formula  space group  method  remark  result
CuInO2(01-12) covered by CsCuO(110)  -  r2SCAN+rVV10  -  work of interfacial separation 0.727 J m⁻²; d_min (film–substrate) 2.26 Å; interface dipole potential step ΔV -3.49 eV
LiSr2Ni16  R3m, no. 160  r²SCAN  -  incompressibility 132 GPa
Al3Ta/a-HfO2 interface  -  r2SCAN with HSE06 band edges  a learned potential made the glass; doubtful  p-type barrier height 4.30 eV
P-3m1 SrMg2Bi2(10-11) on P42/mnm TiO2(100)  -  r2SCAN+rVV10  -  work of interfacial separation 0.773 J m⁻²; d_min (film–substrate) 1.98 Å; interface dipole potential step ΔV -1.47 eV
CaFI on WSTe  -  HSE06 with r2SCAN's spin-orbit shift  -  theoretical band gap of WSTe 1.65 eV; theoretical band gap of CaFI 5.25 eV
R-3m Ba3As2O8(0001) on I-42d AgInS2(103), fit 2  -  r2SCAN+rVV10  -  work of interfacial separation 0.519 J m⁻²; d_min (film–substrate) 2.18 Å; interface dipole potential step ΔV -2.86 eV
rock salt-structured TaN(001) with a Cu(001) overlayer  -  r2SCAN+rVV10  -  contact angle (CA) 77.1 °; interface spacing 2.27 Å
BiOCl(001) with a Sb(0001) overlayer  -  r2SCAN+rVV10  -  interface spacing 3.07 Å
GaS(0001)/WSe2(0001) stack  -  r2SCAN+rVV10 with HSE06 band edges  -  valence band offset of GaS with respect to WSe2 -1.01 eV; conduction band offset of GaS with respect to WSe2 -0.152 eV
YRh2(111) covered by Cu3Sn(100)  -  r2SCAN+rVV10  -  work of interfacial separation 3.01 J m⁻²; d_min (film–substrate) 2.50 Å; contact potential difference (CPD) 1.32 eV
KNbO3(010) covered by CaHBr(001), coincidence cell 3  -  r2SCAN+rVV10  -  work of interfacial separation 0.404 J m⁻²; d_min (film–substrate) 2.30 Å; interface dipole potential step ΔV 0.460 eV
Zr3Sc/a-SiO2 interface  -  r²SCAN  a learned potential made the glass  effective gate work function φm,eff 3.59 eV; vacuum work function of the separated metal slab 3.14 eV; unrelaxed W_sep 3.45 J m⁻²